First-principles data

splitting of surface-bound HCO into adsorbed CH and one oxygen adatom on the silicon-terminated (110) face of Mo$_{3}$Si precovered with 11.1 carbon atoms per square nanometer, in-plane cell area 1.35 nm²
functional: rev-vdW-DF2
remark: this method missed its lab check on clean surfaces' barriers; the layer has a lower arrangement that the search missed; the surface itself rearranges; counts from the reactant's rearranged layer; may include a further rebuilding of the surface
energy of the transition state less that on the clean surface, both relative to the gas: -0.03 eV

sublimation Ga2(C7H17N2O)2(Me)4(s) → Ga2(C7H17N2O)2(Me)4(g) (C7H17N2O has SMILES CN(C)CC([O-])CN(C)C), molecular crystal, space group P$\bar{1}$, 1 formula unit per primitive cell, hypothetical, built from the In analogue's crystal structure with In swapped out, one ordered configuration of a disordered crystal
functional: rev-vdW-DF2
remark: this method missed its lab check on differences between like compounds; this functional's sublimation energies depend on the pseudopotentials
sublimation enthalpy at 298 K: 135.9 kJ/mol

added nitrogen atom in amorphous Ru$_{50}$Ta$_{50}$, single-cell result, most stable binding site, local environment Ta 2.06, 2.07, 2.10, 2.16, 2.19 Å
functional: r2SCAN
remark: a most stable site has a host atom moved to another place, and a lower one may have been missed; a learned potential made the glass
Bader charge of N: -1.69 e
rough partial volume of N: 4.7 Å³
largest displacement of a host atom (one of Ta): 2.78 Å

reaction Al(CH3)2Cl* → Al(CH3)Cl* + CH3* on Al-terminated θ-CuAl2(001) precovered with 3.8 (Cp) per nm², in-plane cell area 1.83 nm²
functional: rev-vdW-DF2
remark: the barrier may be far too high, as the path may not begin at the reactant's lowest pose; the layer rearranges into a higher form than its reference, and a lower one may exist; the search may have missed a lower arrangement of the layer
Al-C distance in the transition state (breaking bond): 2.54 Å
magnitude of the transition state's imaginary frequency (rigid slab): 79 cm-1
net Bader charge on the adsorbate in the transition state: -1.15 e
zero-point correction to the forward barrier: 0.01 eV

a Ge dangling bond (backed by two Si and one Ge) near the interface of SiO2 on relaxed Si0.75Ge0.25(001), 1.4 Å into the Si0.75Ge0.25 from interface 1, total charge 0, reaction: Ge• + H2O → Ge-OH + H
functional: r2SCAN
remark: one path at one site in one model; the released atom ends up bonded, not free; the products have a lower arrangement; not checked against measurements
reaction energy (final less initial state): 0.79 eV

a-InZnO (In:Zn = 2:1), O atom (bonded to 2 In and 2 Zn at 1.94 to 2.22 Å), defect-free, melt-quenched sample 7
functional: HSE06 on r2SCAN geometries
remark: such values missed their lab check; a learned potential made the glass
quadrupole coupling C_Q of ¹⁷O: 2.06 MHz

reaction SiH$_{4}$* → SiH$_{3}$* + H* on Rh(111) precovered with 1.3 hfac per nm², 1.57 nm² cell, hfac: hexafluoroacetylacetonate
functional: harmonic transition-state theory on r2SCAN+rVV10//rev-vdW-DF2
remark: the same calculation in rev-vdW-DF2 missed its lab check on clean surfaces' barriers; no saddle, as the path falls straight to the products; the slab's lower magnetic state isn't used; further bonds break past the saddle
log10 of the backward rate constant in s⁻¹ (300 °C, per site at unit coverages): -13.8
log10 of the reaction probability per collision from the gas (300 °C, if the layer doesn't block it): -0.2

gaseous Mo(EtCp)H2, name: (ethylcyclopentadienyl)dihydridomolybdenum
functional: G0W0@ωB97X-D3(BJ)//ωB97X-D3(BJ)
remark: not checked against measurements
binding energy of occupied level 19 (counted from the highest, with levels of like energy grouped): 17.3 eV
binding energy of occupied level 20 (counted from the highest, with levels of like energy grouped): 18.2 eV
binding energy of occupied level 21 (counted from the highest, with levels of like energy grouped): 18.6 eV
binding energy of occupied level 22 (counted from the highest, with levels of like energy grouped): 20.7 eV
binding energy of occupied level 23 (counted from the highest, with levels of like energy grouped): 22.9 eV
binding energy of occupied level 24 (counted from the highest, with levels of like energy grouped): 25.0 eV

hydroxylated MgO(111), with 13.1 bridging OH per nm², reaction O-H* + Ti(NMe2)4 → O-Ti(NMe2)3* + HNMe2 (first ligand exchange), in-plane supercell area of 0.91 nm²
functional: r2SCAN+rVV10
highest occupied level of the slab (before the step, relative to vacuum): -3.81 eV
lowest unoccupied level of the slab (before the step, relative to vacuum): -0.59 eV
highest occupied level of the slab (after the step, with any gaseous product gone, relative to vacuum): -4.36 eV
lowest unoccupied level of the slab (after the step, with any gaseous product gone, relative to vacuum): -1.64 eV

the reaction Ru(cod)(CO)3* → Ru(cod)(CO)2* + CO* on Ru(0001) precovered with 7.5 O per nm², 1.59 nm² cell, cod: 1,5-cyclooctadiene
functional: RPBE//rev-vdW-DF2
remark: the barrier may be far too high, as the path may not begin at the reactant's lowest pose
energy of the transition state relative to the gas-phase reactant: 0.24 eV

amorphous In-Ga-Zn oxide (In:Ga:Zn = 1:1:2), O atom (neighbours Ga at 1.98 Å (which has 4 O), In at 2.06 Å (6 O), In at 2.09 Å (5 O); 2.55 Å from the defect) at interstitial H (charge -1; as H on metal; nearest metals Zn at 1.6 Å, Ga at 1.7 Å, Ga at 3.5 Å, In at 3.5 Å and In at 3.6 Å)
functional: HSE06 ΔSCF on r2SCAN geometries
remark: not checked against measurements; a learned potential made the glass; usually not the lowest form at this charge; without the cell's charged background, about 0.2 eV higher per unit of positive charge
core-level O 1s binding-energy shift (relative to its element's mean in the defect-free film): -0.47 eV

amorphous 2:3:1 indium-gallium-zinc oxide, O atom (bonded to 1 In and 2 Ga at 1.81 to 2.12 Å), defect-free, melt-quenched sample 4
functional: HSE06 on r2SCAN geometries
remark: such values missed their lab check; a learned potential made the glass
quadrupole coupling C_Q of ¹⁷O: 4.86 MHz

4H-CSi (#186), complex of a P atom occupying a Si lattice site and a Sc atom occupying a Si lattice site, 4H polytype, charge +1, spin 1/2, on the quasi-cubic site of Si and the quasi-cubic site of Si, about C1 symmetry, nucleus: Si with 4 C at 1.87 to 1.88 Å, 1.87 Å from the atom with the most spin
functional: DD-PBE0 on HSE06 geometries
remark: the isotropic part lacks core polarization
isotropic ²⁹Si hyperfine coupling a: 22.7 MHz
axial ²⁹Si hyperfine coupling b (A∥ = a + 2b): -0.78 MHz

interstitial O near the interface of amorphous HfO2 on monolayer WS2, 0.1 Å into the monolayer WS2 from interface 1, bonded to 1 S at charge 0, bonded to 1 H + 1 Hf at charge -2
functional: HSE06+D3(BJ)
remark: one site in one model; a metastable level; the defect moves or rebonds away from this site; its depth differs with its charge; this method missed its lab check; includes rebonding
vertical level above valence band of monolayer WS2 (charge -1 to -2): 2.40 eV
relaxation energy after the vertical transition (charge -1 to -2): 2.31 eV
mass-weighted displacement ΔQ between the charge states (-1/-2): 13.6 amu^½ Å

bare a-HfO$_{2}$ surface, recoil ejection of O from the surface, momentum imparted along the outward normal to O lying 2.20 Å below the uppermost atom and held to the surface by 4 O-Hf bonds, 1.19 nm² surface cell at 0 K
functional: r2SCAN
remark: a learned potential made the glass
mean length of its O-Hf bonds to the surface (before the kick): 2.23 Å
Bader charge of the kicked O (before the kick): -1.36 e
mean Bader charge of the Hf bonded to it (before the kick): 2.58 e

cubic Y2O3 (Ia-3), Ca on Y's site next to F on O's site, charge -1, spin 1/2, on the Y site with 6 O at a mean 2.28 Å, about C1 symmetry, nucleus: O with 4 Y at 2.21 to 2.28 Å, 2.25 Å from the atom with the most spin
functional: DD-PBE0 on HSE06 geometries
remark: the sign means little, as η is near 1
quadrupole coupling eQVzz/h of ¹⁷O: 0.86 MHz